DFT results

We ran PBEsol on CIrV$_2$ in R-3m, No. 166 and found that its elastic stiffness c13 is 173.5 GPa, its elastic stiffness c33 is 573.9 GPa, its elastic stiffness c44 is 115.5 GPa, its ħω_p (directional average) is 5.353 eV, its Drude ħω_p (ab-plane component) is 6.181 eV and its free-carrier plasma energy in the c direction is 3.089 eV. When LaSeF in P63mc is calculated with PBEsol, the hole effective mass m$_h$* harmonically averaged over directions is 2.116 m_0, the G$_H$ is 17.69 GPa, the Hill Young's modulus E$_H$ is 48.65 GPa, the elastic stiffness c11 is 104.1 GPa and the elastic stiffness c12 is 50.12 GPa. We ran PBEsol on In4NPAs2 in R3m (+1% uniaxial strain along [1-100]) (remark: without LO-TO splitting) and found that its highest-frequency Γ mode without LO–TO splitting is 492 cm-1. We ran r2SCAN on KNaTa2O6 in Fm-3m and found that its enthalpy of formation is -2.93 eV per atom.